DFT results

* reaction Ru(C2H5)Cp(CO)2* + O* → Ru(CH3CH)Cp(CO)2* + OH* on Ru(0001) precovered with 5.0 O per nm², periodic surface cell of 1.59 square nanometres: harmonic transition-state theory on RPBE//rev-vdW-DF2 (remark: may be too fast, as any rise to the separated fragments isn't counted) log10 of the forward rate constant in s⁻¹ (200 °C, per site at unit coverages) 0.5, log10 of the forward rate constant in s⁻¹ (300 °C, per site at unit coverages) 2.6
* AlH2(acac)* → AlH(acac)* + H* on the Mo(110) surface, acac: acetylacetonate: harmonic transition-state theory on RPBE//rev-vdW-DF2 log10 of the forward rate constant in s⁻¹ (200 °C) 12.9, log10 of the forward rate constant in s⁻¹ (300 °C) 13.0, log10 of the forward rate constant in s⁻¹ (400 °C) 13.0, log10 of the backward rate constant in s⁻¹ (300 °C, per site at unit coverages) 11.0, log10 of the reaction probability per collision from the gas (300 °C) 0.0